{"compound": "hexagonal close-packed Pb", "system": "monocrystalline with (10-11) top facet, current flow along [-12-10], zero surface specularity", "method": "r²SCAN + a Boltzmann size-effect model", "remark": "the phonons aren't converged; the lattice has imaginary phonons at 295 K in one or more functionals", "thin-film resistivity at 295 K and 5 nm thickness [uOhm cm]": 37.3, "thin-film resistivity at 295 K and 10 nm thickness [uOhm cm]": 32.2, "thin-film resistivity at 295 K and 20 nm thickness [uOhm cm]": 29.7}
{"compound": "cubic Laves phase Al2Lu", "space_group": "Fd-3m, cubic", "system": "monocrystalline with (110) top facet, current flow along [1-10], zero surface specularity", "method": "r²SCAN + a Boltzmann size-effect model", "remark": "not checked against measurements; its bulk resistivity comes from a calculation that missed its lab check", "thin-film resistivity at 295 K and 5 nm thickness [uOhm cm]": 36.5, "thin-film resistivity at 295 K and 10 nm thickness [uOhm cm]": 28.4, "thin-film resistivity at 295 K and 20 nm thickness [uOhm cm]": 24.3}
{"compound": "TaPd2", "space_group": "Immm, orthorhombic", "system": "(011) single crystal, in-plane transport perpendicular to [100], fully diffuse surface scattering (p = 0)", "method": "r²SCAN + a Boltzmann size-effect model", "remark": "not checked against measurements; its bulk resistivity comes from a calculation that missed its lab check", "thin-film resistivity at 295 K and 5 nm thickness [uOhm cm]": 52.8, "thin-film resistivity at 295 K and 10 nm thickness [uOhm cm]": 40.1, "thin-film resistivity at 295 K and 20 nm thickness [uOhm cm]": 33.3}
{"compound": "LiNi2Si", "space_group": "Fm-3m, cubic", "system": "monocrystalline with (111) top facet, current flow along [10-1], zero surface specularity", "method": "r²SCAN + a Boltzmann size-effect model", "remark": "not checked against measurements; its bulk resistivity comes from a calculation that missed its lab check", "thin-film resistivity at 295 K and 5 nm thickness [uOhm cm]": 13.2, "thin-film resistivity at 295 K and 10 nm thickness [uOhm cm]": 9.89, "thin-film resistivity at 295 K and 20 nm thickness [uOhm cm]": 8.08}
{"compound": "LiIrAl2", "space_group": "Fm-3m, cubic", "system": "monocrystalline with (111) top facet, current flow along [10-1], zero surface specularity", "method": "r²SCAN + a Boltzmann size-effect model", "remark": "not checked against measurements; its bulk resistivity comes from a calculation that missed its lab check", "thin-film resistivity at 295 K and 5 nm thickness [uOhm cm]": 17.6, "thin-film resistivity at 295 K and 10 nm thickness [uOhm cm]": 13.7, "thin-film resistivity at 295 K and 20 nm thickness [uOhm cm]": 11.7}
{"compound": "cubic Al3Zr", "system": "(001) single crystal, in-plane transport perpendicular to [100], fully diffuse surface scattering (p = 0)", "method": "r²SCAN + a Boltzmann size-effect model", "remark": "not checked against measurements; its bulk resistivity comes from a calculation that missed its lab check", "thin-film resistivity at 295 K and 5 nm thickness [uOhm cm]": 18.7, "thin-film resistivity at 295 K and 10 nm thickness [uOhm cm]": 14.4, "thin-film resistivity at 295 K and 20 nm thickness [uOhm cm]": 12.1}
{"compound": "D011 Al3Ni", "system": "monocrystalline with (111) top facet, current flow along [10-1], zero surface specularity", "method": "r²SCAN + a Boltzmann size-effect model", "remark": "not checked against measurements; its bulk resistivity comes from a calculation that missed its lab check", "thin-film resistivity at 295 K and 5 nm thickness [uOhm cm]": 33.3, "thin-film resistivity at 295 K and 10 nm thickness [uOhm cm]": 24.3, "thin-film resistivity at 295 K and 20 nm thickness [uOhm cm]": 19.3}
{"compound": "ZrCo2Si2", "space_group": "I4/mmm, tetragonal", "system": "(111) single crystal, in-plane transport perpendicular to [1-10], fully diffuse surface scattering (p = 0)", "method": "r²SCAN + a Boltzmann size-effect model", "remark": "not checked against measurements; its bulk resistivity comes from a calculation that missed its lab check", "thin-film resistivity at 295 K and 5 nm thickness [uOhm cm]": 15.6, "thin-film resistivity at 295 K and 10 nm thickness [uOhm cm]": 11.9, "thin-film resistivity at 295 K and 20 nm thickness [uOhm cm]": 10.0}
{"compound": "HfNi2Si2", "space_group": "I4/mmm, tetragonal", "system": "single-crystalline, specularity parameter p = 0, average over crystal orientations", "method": "PBEsol + a Boltzmann size-effect model", "remark": "not checked against measurements; its bulk resistivity comes from a calculation that missed its lab check", "thin-film resistivity at 295 K and 5 nm thickness [uOhm cm]": 22.9, "thin-film resistivity at 295 K and 10 nm thickness [uOhm cm]": 17.9, "thin-film resistivity at 295 K and 20 nm thickness [uOhm cm]": 15.3, "thin-film resistivity at 295 K and 50 nm thickness [uOhm cm]": 13.7}
{"compound": "orthorhombic Ni2Si", "system": "(010) single crystal, in-plane transport perpendicular to [100], fully diffuse surface scattering (p = 0)", "method": "r²SCAN + a Boltzmann size-effect model", "remark": "not checked against measurements; its bulk resistivity comes from a calculation that missed its lab check", "thin-film resistivity at 295 K and 5 nm thickness [uOhm cm]": 32.0, "thin-film resistivity at 295 K and 10 nm thickness [uOhm cm]": 26.2, "thin-film resistivity at 295 K and 20 nm thickness [uOhm cm]": 23.2}
{"compound": "AlB2-type ScB2", "system": "(11-20) single crystal, in-plane transport perpendicular to [0001], fully diffuse surface scattering (p = 0)", "method": "r²SCAN + a Boltzmann size-effect model", "remark": "not checked against measurements; its bulk resistivity comes from a calculation that missed its lab check", "thin-film resistivity at 295 K and 5 nm thickness [uOhm cm]": 17.3, "thin-film resistivity at 295 K and 10 nm thickness [uOhm cm]": 13.0, "thin-film resistivity at 295 K and 20 nm thickness [uOhm cm]": 10.6}
{"compound": "C15 CuBe2", "system": "single-crystalline, specularity parameter p = 0, average over crystal orientations", "method": "r²SCAN + a Boltzmann size-effect model", "remark": "not checked against measurements; its bulk resistivity comes from a calculation that missed its lab check", "thin-film resistivity at 295 K and 5 nm thickness [uOhm cm]": 15.8, "thin-film resistivity at 295 K and 10 nm thickness [uOhm cm]": 10.7, "thin-film resistivity at 295 K and 20 nm thickness [uOhm cm]": 7.87, "thin-film resistivity at 295 K and 50 nm thickness [uOhm cm]": 5.94}
{"compound": "LuOs2Si2", "space_group": "I4/mmm, tetragonal", "system": "single-crystalline, specularity parameter p = 0, average over crystal orientations", "method": "r²SCAN + a Boltzmann size-effect model", "remark": "not checked against measurements; its bulk resistivity comes from a calculation that missed its lab check", "thin-film resistivity at 295 K and 5 nm thickness [uOhm cm]": 32.0, "thin-film resistivity at 295 K and 10 nm thickness [uOhm cm]": 25.9, "thin-film resistivity at 295 K and 20 nm thickness [uOhm cm]": 22.8, "thin-film resistivity at 295 K and 50 nm thickness [uOhm cm]": 21.1}
{"compound": "Mg2Cu3Si", "space_group": "P63/mmc, hexagonal", "system": "monocrystalline with (10-11) top facet, current flow along [-12-10], zero surface specularity", "method": "r²SCAN + a Boltzmann size-effect model", "remark": "not checked against measurements; its bulk resistivity comes from a calculation that missed its lab check", "thin-film resistivity at 295 K and 5 nm thickness [uOhm cm]": 22.0, "thin-film resistivity at 295 K and 10 nm thickness [uOhm cm]": 16.9, "thin-film resistivity at 295 K and 20 nm thickness [uOhm cm]": 13.7}
{"compound": "Mo3B2", "space_group": "P4/mbm", "system": "averaged over orientations, single crystal with fully diffuse surfaces", "method": "r²SCAN + a Boltzmann size-effect model", "remark": "not checked against measurements; its bulk resistivity comes from a calculation that missed its lab check", "thin-film resistivity at 295 K and 5 nm thickness [uOhm cm]": 30.7, "thin-film resistivity at 295 K and 10 nm thickness [uOhm cm]": 26.1, "thin-film resistivity at 295 K and 20 nm thickness [uOhm cm]": 23.8, "thin-film resistivity at 295 K and 50 nm thickness [uOhm cm]": 22.5}
{"compound": "C49 HfSi2", "space_group": "Cmcm", "system": "(110) top surface, current along [001], single crystal with fully diffuse surfaces", "method": "r²SCAN + a Boltzmann size-effect model", "remark": "not checked against measurements; its bulk resistivity comes from a calculation that missed its lab check", "thin-film resistivity at 295 K and 5 nm thickness [uOhm cm]": 28.3, "thin-film resistivity at 295 K and 10 nm thickness [uOhm cm]": 20.6, "thin-film resistivity at 295 K and 20 nm thickness [uOhm cm]": 16.2}
{"compound": "Ru2B3", "space_group": "P63/mmc", "system": "averaged over orientations, single crystal with fully diffuse surfaces", "method": "PBEsol + a Boltzmann size-effect model", "remark": "not checked against measurements; its bulk resistivity comes from a calculation that missed its lab check", "thin-film resistivity at 295 K and 5 nm thickness [uOhm cm]": 20.7, "thin-film resistivity at 295 K and 10 nm thickness [uOhm cm]": 13.5, "thin-film resistivity at 295 K and 20 nm thickness [uOhm cm]": 9.57, "thin-film resistivity at 295 K and 50 nm thickness [uOhm cm]": 7.07}
{"compound": "Ti2Rh", "space_group": "I4/mmm, tetragonal", "system": "monocrystalline with (101) top facet, current flow along [010], zero surface specularity", "method": "r²SCAN + a Boltzmann size-effect model", "remark": "not checked against measurements; its bulk resistivity comes from a calculation that missed its lab check", "thin-film resistivity at 295 K and 5 nm thickness [uOhm cm]": 26.1, "thin-film resistivity at 295 K and 10 nm thickness [uOhm cm]": 17.2, "thin-film resistivity at 295 K and 20 nm thickness [uOhm cm]": 12.5}
{"compound": "Ca2MgPd2", "space_group": "Immm, orthorhombic", "system": "(100) single crystal, in-plane transport perpendicular to [010], fully diffuse surface scattering (p = 0)", "method": "r²SCAN + a Boltzmann size-effect model", "remark": "not checked against measurements; its bulk resistivity comes from a calculation that missed its lab check", "thin-film resistivity at 295 K and 5 nm thickness [uOhm cm]": 17.2, "thin-film resistivity at 295 K and 10 nm thickness [uOhm cm]": 13.3, "thin-film resistivity at 295 K and 20 nm thickness [uOhm cm]": 11.1}
{"compound": "Ru2Al3", "space_group": "I4/mmm, tetragonal", "system": "(111) single crystal, in-plane transport perpendicular to [1-10], fully diffuse surface scattering (p = 0)", "method": "r²SCAN + a Boltzmann size-effect model", "remark": "not checked against measurements; its bulk resistivity comes from a calculation that missed its lab check", "thin-film resistivity at 295 K and 5 nm thickness [uOhm cm]": 55.2, "thin-film resistivity at 295 K and 10 nm thickness [uOhm cm]": 38.9, "thin-film resistivity at 295 K and 20 nm thickness [uOhm cm]": 29.9}
{"compound": "Cu2Al3", "space_group": "P-3m1, trigonal", "system": "(11-20) single crystal, in-plane transport perpendicular to [0001], fully diffuse surface scattering (p = 0)", "method": "r²SCAN + a Boltzmann size-effect model", "remark": "not checked against measurements; its bulk resistivity comes from a calculation that missed its lab check", "thin-film resistivity at 295 K and 5 nm thickness [uOhm cm]": 18.2, "thin-film resistivity at 295 K and 10 nm thickness [uOhm cm]": 12.5, "thin-film resistivity at 295 K and 20 nm thickness [uOhm cm]": 9.33}
{"compound": "L12 Cu3Au", "space_group": "Pm-3m", "system": "(110) top surface, current in that plane and perpendicular to [001], single crystal with fully diffuse surfaces", "method": "r²SCAN + a Boltzmann size-effect model", "remark": "not checked against measurements; its bulk resistivity comes from a calculation that missed its lab check", "thin-film resistivity at 295 K and 5 nm thickness [uOhm cm]": 14.8, "thin-film resistivity at 295 K and 10 nm thickness [uOhm cm]": 9.04, "thin-film resistivity at 295 K and 20 nm thickness [uOhm cm]": 6.02}
{"compound": "Nb2B3", "space_group": "Cmcm, orthorhombic", "system": "monocrystalline with (101) top facet, current flow along [10-1], zero surface specularity", "method": "r²SCAN + a Boltzmann size-effect model", "remark": "not checked against measurements; its bulk resistivity comes from a calculation that missed its lab check", "thin-film resistivity at 295 K and 5 nm thickness [uOhm cm]": 17.9, "thin-film resistivity at 295 K and 10 nm thickness [uOhm cm]": 14.2, "thin-film resistivity at 295 K and 20 nm thickness [uOhm cm]": 12.2}
{"compound": "Ni5Ga3", "space_group": "Cmmm, orthorhombic", "system": "upper face (001), I along [110], single grain, diffuse surfaces (p = 0), lattice parameters with a less than b", "method": "r²SCAN + a Boltzmann size-effect model", "remark": "not checked against measurements; its bulk resistivity comes from a calculation that missed its lab check", "thin-film resistivity at 295 K and 5 nm thickness [uOhm cm]": 27.7, "thin-film resistivity at 295 K and 10 nm thickness [uOhm cm]": 21.0, "thin-film resistivity at 295 K and 20 nm thickness [uOhm cm]": 17.4}